First-principles data

- a-InGaZnO4 at a low density of 4.75 g/cm³, H atom (of a hydroxyl; nearest O at 1.002 and 1.61 Å; its O has Ga at 1.96 Å (which has 3 O), Ga at 2.17 Å (5 O), In at 2.22 Å (5 O)) at an O vacancy holding two H (charge +2; as one H on metal and a hydroxyl; the missing O was bonded to 1 Ga and 2 Zn; nearest metals Ga at 1.8 Å, Zn at 2.5 Å, Zn at 2.8 Å, In at 3.1 Å and Ga at 3.7 Å): HSE06 on r²SCAN geometries (remark: such values missed their lab check, which had only other elements; a learned potential made the glass) NQCC C_Q for ²H 0.186 MHz, asymmetry η_Q of the quadrupole coupling tensor 0.02